monoclinic ZnBa2NAs (P2_1/m), substitutional In on the Zn site, 1-in-8 replacement by SevenNet-0 (machine-learned potential) => ΔE_sub 0.55 eV
beta-CaB2H8 (P4_2/m) by r²SCAN => cell length a 6.655 angstrom, c-axis length 4.374 angstrom; vs experiment: a = 6.947, c = 4.366 Å (β)
tetragonal ordered Mg0.5Cd0.5S (P-4m2), (100) face, film 14.2 angstroms in thickness by r²SCAN => ionization potential 6.34 eV
monoclinic Al2Si2O7 (C2/m), (010) face, film 8.1 angstroms in thickness by vdW-DF3-opt2 (remark: doubtful: it includes the strain energy of another functional's geometry) => surface formation energy 1.43 J/m2
tetragonal TlPt5P (P4/mmm), neutral interstitial N atom, 28-site supercell, all Δμ = 0 relative to the elemental phases by optPBE-vdW (remark: doubtful: it includes the strain energy of another functional's geometry) => defect formation enthalpy ΔH_f 3.08 eV
tetragonal Ta2Si (I4/mcm), substitutional Hf on the Ta site, 1-in-16 replacement by GGA-PBEsol => mean density of states in a window of roughly ±0.4 eV centred on E_F 0.583 states/eV per atom
cubic Ag7Au (Fm-3m) by HSEsol => mean density of states in a window of roughly ±0.4 eV centred on E_F 0.234 states/eV per atom
cubic ZnFe4Ta (F-43m), neutral interstitial N atom, 24-atom supercell by GGA-PBEsol => mean density of states in a window of roughly ±0.4 eV centred on E_F 0.843 states/eV per atom, spin polarization P close to the Fermi level -10.16 %, total spin moment per cell 20.15 μ_B, maximum local spin moment 1.701 μ_B
triclinic Ga3In4Zn4Ge (P1) by SevenNet-l3i5 (machine-learned potential) => V/N 20.8 Å^3/atom
cubic CaRa2SeO6 (Fm-3m), neutral O monovacancy, 40-site supercell, all Δμ = 0 relative to the elemental phases by r²SCAN => defect formation enthalpy ΔH_f 3.17 eV
tetragonal Al4Mo2Sc (I4/mmm), (101) face, film 16.5 angstroms in thickness by DFT-LDA => WF 4.73 eV
MgCaSb2, (100)-oriented slab, thickness ≈ 9 Å, indexed as {100} in the underlying tetragonal cell by HSE => theoretical band-gap energy 0.37 eV
SnInCu, (101)-oriented slab, roughly 11 Å in thickness, corresponding to a {111} face of the cubic parent by DFT-LDA (remark: doubtful) => mean density of states in a window of roughly ±0.2 eV centred on E_F 0.372 states/eV per atom
orthorhombic WTiB2 (Pmc2_1), (010) face, film 4.5 angstroms in thickness by rev-vdW-DF2 (remark: doubtful: it includes the strain energy of another functional's geometry) => surface formation energy 4.15 J/m2
monoclinic Al3Ru8Ti5 (P2/m), neutral Ti monovacancy (next to 8 Ru), 32-atom supercell by GGA-PBEsol => mean density of states in a window of roughly ±0.4 eV centred on E_F 0.678 states/eV per atom
MnRuSe2 (P-4m2) by rVV10 (remark: without LO-TO splitting) => top zone-centre optical mode 277 cm-1